Calculated properties

With r2SCAN meta-GGA, we obtain for tetragonal AlSc<sub>2</sub>Zr in P4/mmm, #123 a cell volume per atom of 21.7 Å^3/atom.
Calculations on NbPt2 in I4/mmm with RPA@r2SCAN yield an E<sub>f</sub> of -0.73 eV/atom.
Calculations on orthorhombic V<sub>5</sub>Si in Cmmm, #65 with r2SCAN meta-GGA yield a softest optical mode frequency at q = 0 (negative if unstable) of 145.0 cm-1.
Calculations on Ti3Ir2NiAl3 in P-62m (+3% biaxial strain in the (0001) plane) with r2SCAN meta-GGA yield a cell volume per atom of 15.2 Å^3/atom.